hybrid DFT (HSE06) run on Ba2CoCuN (barium cobalt copper nitride) [P4/mmm], fixed Ba2CoAuN cell finished: density of states within about 0.2 eV of the Fermi energy = 0.325 states/eV per atom
DFT-PBEsol run on intermetallic Co2Pt [Cmcm], 90° spiral spin structure finished: magnetic moment per atom = 0.00 μB per atom